Computed values

- Al3Ti (space group I4/mmm), Al-site Si, Al on 2b sites, Al3Ti prototype (D0_22): RPBE (remark: not checked against measurements) formation energy relative to the most stable Si site in the extreme Al-rich limit, where a native defect has zero formation energy 0.00 eV, formation energy relative to the most stable Si site in the extreme Ti-rich limit, where a native defect has zero formation energy 0.00 eV, E_f − E_f,min for Si sites at mid-range chemical potentials 0.00 eV
- Al3Zr (space group I4/mmm), Zr-site Si, D0_23 structure: DFT-r2SCAN (remark: not checked against measurements) formation energy relative to the most stable Si site in the extreme Al-rich limit, where a native defect has zero formation energy 0.23 eV, formation energy relative to the most stable Si site in the extreme Zr-rich limit, where a native defect has zero formation energy 3.97 eV, E_f − E_f,min for Si sites at mid-range chemical potentials 2.10 eV
- RhAl (space group Pm-3m), Al-site Si: DFT-PBEsol (remark: not checked against measurements) formation energy relative to the most stable Si site in the extreme Rh-rich limit, where a native defect has zero formation energy 0.00 eV, formation energy relative to the most stable Si site in the extreme Al-rich limit, where a native defect has zero formation energy 0.00 eV, E_f − E_f,min for Si sites at mid-range chemical potentials 0.00 eV
- Ni2Al3 (space group P-3m1), Si on Al's site, the 2d Al site: DFT-r2SCAN (remark: not checked against measurements) formation energy relative to the most stable Si site in the extreme Ni-rich limit, where a native defect has zero formation energy 0.02 eV, formation energy relative to the most stable Si site in the extreme Al-rich limit, where a native defect has zero formation energy 0.05 eV, E_f − E_f,min for Si sites at mid-range chemical potentials 0.02 eV
- Al3Nb (space group I4/mmm), Al-site Si, Al on 2b sites, Al3Ti prototype (D0_22): DFT-r2SCAN (remark: not checked against measurements) formation energy relative to the most stable Si site in the extreme Al-rich limit, where a native defect has zero formation energy 0.04 eV, formation energy relative to the most stable Si site in the extreme Nb-rich limit, where a native defect has zero formation energy 0.04 eV, E_f − E_f,min for Si sites at mid-range chemical potentials 0.04 eV
- Mo3Al (space group Pm-3n), Al-site Si: RPBE (remark: not checked against measurements) formation energy relative to the most stable Si site in the extreme Mo-rich limit, where a native defect has zero formation energy 0.00 eV, formation energy relative to the most stable Si site in the extreme Al-rich limit, where a native defect has zero formation energy 0.00 eV, E_f − E_f,min for Si sites at mid-range chemical potentials 0.00 eV
- NiAl (space group Pm-3m), Al-site Si: RPBE (remark: not checked against measurements) formation energy relative to the most stable Si site in the extreme Ni-rich limit, where a native defect has zero formation energy 0.00 eV, formation energy relative to the most stable Si site in the extreme Al-rich limit, where a native defect has zero formation energy 0.00 eV, E_f − E_f,min for Si sites at mid-range chemical potentials 0.00 eV
- RuAl (space group Pm-3m), Si on Ru's site: RPBE (remark: not checked against measurements) formation energy relative to the most stable Si site in the extreme Ru-rich limit, where a native defect has zero formation energy 3.00 eV, formation energy relative to the most stable Si site in the extreme Al-rich limit, where a native defect has zero formation energy 0.92 eV, E_f − E_f,min for Si sites at mid-range chemical potentials 1.96 eV